DFT results

At the PBEsol ΔSCF on r²SCAN+rVV10 geometries level, a surface Mo atom (bonded to 10 Mo, and to Cl of the adsorbate; level with the adsorbate-free surface's top heavy atom; one of 4 alike) beside reacted AlCl3 (split into AlCl (on Mo) and 2 × Cl (on Mo)) on bare Mo(110) (coverage 0.89 per nm²) (remark: its lab check passed, but had no case like this; other products may be lower) shows a Mo 3d5/2 binding energy (referenced to the Fermi level, calibrated to one measured line) of 227.73 eV and a Mo 3d5/2 relative binding energy (substrate line set to zero) of -0.16 eV.